First-principles data

formula; space group; functional; result
orthorhombic scandium gallium aluminum oxide (Sc4GaAlO); Cmcm, #63; r2SCAN; "mean Bader charge (Sc) 1.45 e; mean Bader charge (Ga) -2.18 e; mean Bader charge (Al) -2.08 e; mean Bader charge (O) -1.53 e"
Pb2FeIrO8; Cmmm; r2SCAN; "mean Bader charge (Pb) 2.16 e; mean Bader charge (Fe) 1.91 e; mean Bader charge (Ir) 2.11 e; mean Bader charge (O) -1.04 e"
rhombohedral Hf3MoFe8 intermetallic; R3m, #160; r2SCAN; "mean Bader charge (Hf) 1.38 e; mean Bader charge (Mo) -0.05 e; mean Bader charge (Fe) -0.51 e"
tetragonal Mg9In2Bi intermetallic; P4/mmm, #123; r2SCAN; "mean Bader charge (Mg) 1.09 e; mean Bader charge (In) -3.59 e; mean Bader charge (Bi) -2.62 e"
monoclinic La2RuCuZn intermetallic; P21/m, #11; r2SCAN; "mean Bader charge (La) 1.15 e; mean Bader charge (Ru) -1.25 e; mean Bader charge (Cu) -0.49 e; mean Bader charge (Zn) -0.56 e"
monoclinic Ru2Rh3Pt4 intermetallic; C2/m, #12; r2SCAN; "mean Bader charge (Ru) 0.37 e; mean Bader charge (Rh) 0.10 e; mean Bader charge (Pt) -0.26 e"
Sc4CCl5; C2/m; r2SCAN; "mean Bader charge (Sc) 1.63 e; mean Bader charge (C) -2.47 e; mean Bader charge (Cl) -0.81 e"
Sc2HfTiAs4; P2/m; r2SCAN; "mean Bader charge (Sc) 1.64 e; mean Bader charge (Hf) 1.81 e; mean Bader charge (Ti) 1.48 e; mean Bader charge (As) -1.64 e"